When the reaction C4H12NSi* + NH3 → C4H14N2Si + H* at a full inhibitor layer of bis(dimethylamino)dimethylsilane (bound by SiMe2(NMe2)2 + H* → SiC4H12N* + C2H7N; 0.7 per nm²) on methylated amorphous SiO2 (a model of SiOCH), with 2.8 Si-CH3 and 1.4 OH per nm² (1.45 nm² cell, gas at 10 Pa) is calculated with transition-state theory on rev-vdW-DF2//r2SCAN+rVV10 (remark: r2SCAN+rVV10 missed its lab check on layers' densities and losses; one patch of a glass that a learned potential made; the slab may have a lower form), the Arrhenius activation energy referenced to the adsorbed state at 250 °C is 1.40 eV, the log10(k/s⁻¹) from the adsorbed state at 250 °C is -3.9, the common logarithm of the rate coefficient for the reverse process (per second) at 250 °C is 3.2, the Arrhenius activation energy for desorption of the gaseous product at 250 °C is 0.78 eV, the common logarithm of k_des in s⁻¹ for the volatile product at 250 °C is 11.1 and the log10 of the reaction probability at 250 °C is -15.8.